First-principles data

formula	space group	case	method	remark	result
hexagonal GeSb₄Te₇	P3̄m1	Mo dopant on a Sb site (site 2 of 2), 1 out of 12	r2SCAN meta-GGA	-	M_tot per cell 3 Bohr magnetons; largest atomic spin magnetic moment 2.330 Bohr magnetons
Ir₂Rh₉Pt intermetallic	P4/mmm	neutral interstitial H, 48-atom simulation cell	r2SCAN meta-GGA	doubtful: the result may have an error that comes from the set-up or the analysis	mean density of states in a window of roughly ±0.4 eV centred on E_F 1.243 states/eV per atom
RuCo₂Ni₃Al₆ intermetallic	I4mm	neutral Al-site vacancy (site 2 of 3), 24-atom simulation cell	DFT-LDA	-	mean density of states in a window of roughly ±0.4 eV centred on E_F 0.513 states/eV per atom; M_tot per cell 0.004 Bohr magnetons; largest atomic spin magnetic moment 0.002 Bohr magnetons
perovskite SrHfS₃	-	(100) slab, slab thickness = 3.5 Å	r2SCAN+D3(BJ)+SOC	-	surface energy σ 1.1 J/m^2
RaMn₂Bi₂ intermetallic	I4/mmm	-	GGA-PBEsol	doubtful: the average over energy may be far from the value at the Fermi level itself, and can even change the other way	mean density of states in a window of roughly ±0.4 eV centred on E_F 0.298 states/eV per atom
VW₂CN₂	P6̄m2	-	MACE-MPA-0 (machine-learned potential)	without LO-TO splitting	top zone-centre optical mode 475 cm-1
PtPd4Cu4	I4/mmm	(001) surface, 3.7 Å film	HSEsol	-	calculated bandgap energy 0.0 eV
ytterbium manganese germanide YbMn₂Ge₂	I4/mmm	(100) slab, slab thickness = 7.8 Å	PBEsol+SOC	4f moments left out	net magnetic moment μ 0.9 Bohr magnetons per atom
CsIF6	R-3	(11-20) surface, 16.2 Å film	HLE16	-	ionisation energy 10.0 eV
NaLiCuF6	P312	(11-20) surface, 7.5 Å film	GGA-PBEsol	doubtful: this method may have relaxed the cell to another structure than the given one	mean density of states in a window of roughly ±0.2 eV centred on E_F 0.521 states/eV per atom; near-E_F spin polarization -53.10 %; largest atomic spin magnetic moment 0.563 Bohr magnetons
ZrCoSi	Pnma	Hf substituting for Zr, 1 in 8	r2SCAN meta-GGA	-	mean density of states in a window of roughly ±0.4 eV centred on E_F 0.651 states/eV per atom
Pd₂GeSi	P4mm	-	PET-MAD-S 1.6 (machine-learned potential)	-	compression modulus 126 GPa
Co₃Cu₄ intermetallic	Imm2	(110) slab, slab thickness = 10.1 Å	BLYP	doubtful: it includes the strain energy of another functional's geometry	surface energy σ 1.3 J/m^2
Hf₄Zr₃C₂N₅	I4mm	-	WC	doubtful: it includes the strain energy of another functional's geometry	ΔE_f -1.9 eV atom⁻¹
scandium zinc aluminum silicide Sc₃ZnAl₃Si₂	P6̄2m	-	MACE-MPA-0 (machine-learned potential)	-	Hill shear modulus 57.34 GPa; isotropic Young's modulus in the Voigt–Reuss–Hill (VRH) scheme 143.5 GPa; elastic stiffness coefficient c11 152.1 GPa; elastic stiffness coefficient c12 60.40 GPa; elastic stiffness coefficient c13 67.35 GPa; elastic stiffness coefficient c33 173.4 GPa
Nb3In	Pm-3n	Pb substituting for In, 1 in 8	M06-SX	-	mean density of states in a window of roughly ±0.4 eV centred on E_F 0.897 states/eV per atom
Y₂Sc₆AlGaN₁₀	C2	-	HSE06 hybrid DFT	-	mean atomic volume 12 Å³/atom
Ta₄Mo₃ intermetallic	I4/mmm	-	HSE06 hybrid DFT	-	mean density of states in a window of roughly ±0.4 eV centred on E_F 0.765 states/eV per atom
Mn2Ga2Se5	P-3m1	-	rVV10	not the ground state	ΔE_f -0.4 eV atom⁻¹
MnSn₂ intermetallic	I4/mcm	-	BEEF-vdW	-	net magnetic moment μ 0.9 Bohr magnetons per atom
CaLaCuSSe₂	Cmcm	neutral La-site vacancy, 36-atom simulation cell, with respect to the elemental phases	MACE-MPA-0 (machine-learned potential)	-	formation enthalpy 5.1 eV
iron carbide Fe₂C	Pbcm	(010) slab, slab thickness = 9.7 Å	GGA-PBEsol	-	electron work function 5.0 eV
Ga3Al4P7	R3	neutral P-on-Al antisite (site 2 of 2), 28-atom cell	DFT-LDA	-	calculated max. energy gap near E_F 0.972 eV; calculated gap between the highest occupied and lowest unoccupied levels 0.235 eV
Sr₂Pd₂Bi₃ intermetallic	C2/m	(100) slab, slab thickness = 15.9 Å	HSE06 hybrid DFT	-	electron work function 3.1 eV
BaRhIrSn₂ intermetallic	P4/nmm	-	rVV10	-	mean density of states in a window of roughly ±0.4 eV centred on E_F 0.681 states/eV per atom
Hf₄C₃O	Cmmm	Si dopant on a C site (site 1 of 2), 1 out of 12	r2SCAN+D3(BJ)+SOC	-	mean density of states in a window of roughly ±0.4 eV centred on E_F 0.222 states/eV per atom
Zr2TaMoC4	R3m	(11-20) surface, 4.8 Å film	r2SCAN meta-GGA	-	average nearest-neighbor distance 2.110 Å; distance between the top and bottom atomic planes of the slab 3.229 Å; smallest interatomic separation 1.973 Å
Sc₄Pd₂AuGa intermetallic	R3̄m	(101̄0) slab, slab thickness = 4.0 Å	r2SCAN meta-GGA	-	surface energy σ 1.4 J/m^2
MgAgSn intermetallic	I4/mmm	(110) slab, slab thickness = 6.8 Å	HSE06 hybrid DFT	doubtful: it includes the strain energy of another functional's geometry	surface energy σ 0.7 J/m^2
barium magnesium copper arsenide Ba₂MgCu₃As₄	P4̄m2	neutral As-site vacancy (site 3 of 3), 30-atom simulation cell	HSE06 hybrid DFT	-	mean density of states in a window of roughly ±0.4 eV centred on E_F 0.101 states/eV per atom
Y3Sc4N7	R-3m	neutral Y-on-Sc antisite (site 1 of 2), 42-atom cell, from the pure elements	GGA-PBEsol	doubtful: it relaxed to a cell whose proportions differ from the given one's by over 8%	formation enthalpy 0.6 eV
Ru₂Ni intermetallic	Cmcm	(001) slab, slab thickness = 4.2 Å	r2SCAN meta-GGA	-	surface energy σ 2.5 J/m^2